DFT results

Ga2AlN2Sb (space group No. 186), at 1 GPa; vdW-DF-cx; calculated band-gap energy 0.00 eV
Cu4P3Se4 (space group No. 2); PET-OMAD-S (machine-learned potential); bulk modulus K 43 GPa
CoPd3Pt3 (space group No. 160), non-spin-polarized; DFT (PBEsol); lattice parameter a 2.728 angstrom; lattice parameter c 46.11 angstrom; density ρ 16.15 g/cm^3; mean nearest-neighbour distance 2.651 angstrom
Ruddlesden-Popper Ba2SnO4 (space group No. 139), +4.5% shear deformation between [110] and [001]; r2SCAN meta-GGA; E_strain 4.594 meV per atom; stress in shear 1.989 GPa